crystal  system  theory  remark  ΔEB(Cl 2p3/2) vs. the mean for inequivalent Nb-bound Cl in NbCl5(g) after adding the work function Φ of the adsorbate-free surface [eV]
bare RuAl (110) substrate  Cl atom (in Cl3Nb; bonded to Nb; Cl-Nb 2.33 Å) of reacted NbCl5 (split into Cl3Nb (on Al and Ru) and 2 × Cl (on Al and Ru)), θ = 1.00 nm⁻²  PBEsol ΔSCF on r²SCAN+rVV10 geometries  not checked against measurements; other products may be lower  -2.32